Relaxed structures from a DFT study of these cases:
- bulk polar (Pca21) HfO2; stress-free
- bulk bcc W; stress-free
- a shorted capacitor of polar (Pca21) HfO2 (001) between W(110) electrodes; 8 cation planes thick, bcc W strained to fit the film, abrupt single-domain model

They can include metastable forms, forms that only their symmetry keeps from distorting, and reference structures, such as a clean host or a free molecule. Many lattices were held, and may come from another functional. Learned potentials proposed many of the starting structures, and made any amorphous part.

A periodic stack of film and electrode (48 Hf, 96 O and 55 W atoms), relaxed in r2SCAN+rVV10 with its third lattice vector free:
199
Lattice="5.2214 0 0 0 15.0354 0 -1.4465 4.0608 31.6862" pbc="T T T"
O 3.317 5.948 0.61
O 3.271 10.925 0.647
O 3.355 0.892 0.785
O 0.799 6.515 0.795
O 0.67 11.57 0.77
O 3.976 3.556 1.059
O 1.331 3.839 1.08
O 3.927 8.517 1.122
O 1.317 9.001 1.151
O 3.84 13.467 1.207
O 1.246 14.081 1.16
Hf 2.654 4.994 2.367
Hf 2.695 9.967 2.438
Hf 0.024 2.635 2.461
Hf 0.1 7.629 2.457
Hf 0.086 12.615 2.493
Hf 2.704 14.911 2.492
O 1.787 1.63 3
O 4.423 5.915 3.101
O 4.442 0.915 3.161
O 1.832 6.624 3.192
O 4.446 10.922 3.158
O 1.854 11.657 3.176
O 3.7 3.579 3.606
O 1.087 3.973 3.636
O 3.745 8.58 3.68
O 1.141 8.994 3.692
O 3.77 13.582 3.738
O 1.148 14.004 3.72
Hf 2.334 2.606 4.919
Hf 4.943 4.968 4.942
Hf 2.35 7.64 4.981
Hf 4.957 9.952 4.979
Hf 2.345 12.63 5.009
Hf 4.953 14.955 4.994
O 3.175 0.893 5.603
O 0.586 1.655 5.588
O 3.2 5.915 5.623
O 0.58 6.661 5.627
O 3.201 10.918 5.653
O 0.581 11.672 5.651
O 3.889 3.558 6.155
O 1.287 3.988 6.165
O 3.896 8.578 6.216
O 1.282 9.006 6.219
O 3.886 13.592 6.245
O 1.275 14.018 6.239
Hf 0.078 2.618 7.452
Hf 2.687 4.938 7.457
Hf 0.08 7.628 7.488
Hf 2.691 9.957 7.497
Hf 0.082 12.643 7.511
Hf 2.691 14.965 7.499
O 1.84 1.659 8.108
O 4.452 5.898 8.113
O 1.848 6.662 8.117
O 4.458 10.918 8.145
O 1.849 11.684 8.147
O 4.462 15.927 8.111
O 3.753 3.56 8.696
O 1.141 3.992 8.698
O 3.759 8.577 8.73
O 1.145 9.005 8.73
O 3.761 13.593 8.754
O 1.153 14.023 8.756
Hf 2.34 2.613 9.977
Hf -0.27 4.936 9.972
Hf 2.344 7.628 9.987
Hf -0.264 9.961 10.002
Hf 2.345 12.651 10.022
Hf -0.269 14.964 10.013
O 0.568 1.669 10.607
O 3.185 5.895 10.615
O 0.568 6.672 10.607
O 3.182 10.91 10.629
O 0.573 11.695 10.644
O 3.176 15.915 10.618
O 3.886 3.558 11.222
O 1.272 3.997 11.222
O 3.883 8.577 11.239
O 1.28 9.008 11.236
O 3.886 13.585 11.27
O 1.272 14.029 11.283
Hf 0.085 2.609 12.492
Hf 2.695 4.93 12.48
Hf 0.08 7.626 12.478
Hf 2.695 9.963 12.501
Hf 0.098 12.649 12.533
Hf 2.71 14.976 12.528
O 1.885 1.704 13.071
O 4.464 5.89 13.099
O 1.852 6.675 13.09
O 4.498 10.878 13.089
O 1.887 11.72 13.117
O 4.507 15.881 13.084
O 3.764 3.551 13.742
O 1.152 4.015 13.747
O 1.163 9.004 13.737
O 3.773 8.557 13.759
O 3.798 13.572 13.792
O 1.189 14.045 13.828
Hf 2.307 2.66 14.99
Hf -0.296 4.951 14.987
Hf 2.326 7.577 14.971
Hf -0.268 9.924 14.968
Hf 2.351 12.665 15.036
Hf -0.265 14.978 15.034
O 3.194 10.89 15.524
O 0.562 11.707 15.526
O 3.138 15.913 15.466
O 0.538 16.753 15.476
O 3.125 5.838 15.555
O 0.527 6.675 15.593
O 3.847 3.537 16.288
O 1.181 4.062 16.309
O 3.821 8.607 16.31
O 1.258 8.906 16.252
O 3.831 13.663 16.317
O 1.23 13.971 16.453
Hf 2.688 15.133 17.434
Hf 0.085 2.643 17.476
Hf 2.722 4.79 17.54
Hf 0.021 7.68 17.497
Hf 2.615 9.946 17.457
Hf -0.049 12.523 17.451
O 2.024 17.021 17.746
O -0.574 15.79 17.781
O 0.722 10.699 17.887
O 3.27 11.8 17.922
O 4.039 6.192 17.975
O 1.413 6.29 18.33
W 0.663 10.351 19.899
W 3.119 11.795 19.943
W -0.416 15.771 19.869
W 2.046 17.253 19.858
W 1.451 4.909 20.046
W 3.981 6.301 20.041
W 1.254 7.655 20.028
W -0.866 3.554 20.058
W 3.577 9.016 20.058
W 0.192 13.135 20.211
W 2.512 14.473 20.183
W 2.983 4.225 22.215
W 0.158 5.616 22.244
W 2.537 6.961 22.239
W -0.289 8.347 22.231
W 2.068 9.716 22.204
W -0.784 11.056 22.24
W 1.106 15.213 22.243
W 3.474 16.543 22.213
W 0.623 17.877 22.184
W 1.593 12.399 22.268
W 3.953 13.805 22.268
W -0.804 3.559 24.417
W 1.561 4.901 24.446
W 3.491 9.017 24.43
W 0.644 10.395 24.443
W -0.331 15.857 24.435
W 2.049 17.231 24.426
W 3.953 6.27 24.471
W 1.126 7.65 24.458
W 3.015 11.745 24.463
W 0.164 13.107 24.456
W 2.524 14.48 24.454
W -0.32 8.398 26.561
W 1.079 15.138 26.637
W 3.484 16.516 26.619
W 0.648 17.887 26.641
W 3.018 4.235 26.684
W 0.175 5.563 26.676
W 2.487 6.921 26.67
W 2.038 9.69 26.664
W -0.804 11.074 26.71
W 1.567 12.423 26.701
W 3.932 13.785 26.697
O -0.574 7.313 28.281
W 2.001 17.075 28.742
W 3.457 9.016 28.847
W 0.758 10.297 28.785
W 2.454 14.534 28.789
W -0.736 18.592 28.754
W 0.106 13.196 28.902
W -0.44 15.809 28.909
W 1.712 4.808 29.002
W 1.335 7.46 29.027
W 3.004 11.619 28.979
W -1.249 5.881 29.532
O -0.052 8.941 30.155
O 1.876 13.179 30.29
O -0.804 17.317 30.427
O -0.876 12.356 30.543
O 1.735 18.195 30.484
O -0.841 5.681 31.619
Hf 0.929 11.678 31.59
Hf 3.532 14.021 31.63
Hf 0.849 16.644 31.649
Hf 3.436 18.847 31.557
Hf 1.05 6.529 31.668
Hf 3.59 9.051 31.653
